Calculated properties

When the reaction MoCl5 → MoCl4* + Cl* at a full inhibitor layer of butanal (bound by butanal → C4H7O* + ½ H2; 3.8 per nm²), less one molecule per cell, on bare Ru(0001) surface (1.57 nm² supercell) is calculated with rev-vdW-DF2//r²SCAN+rVV10 (remark: not checked against measurements; the inhibitors move aside, over an unknown barrier), the reaction energy with the products still adsorbed, referenced to the separated reactants is -3.57 eV.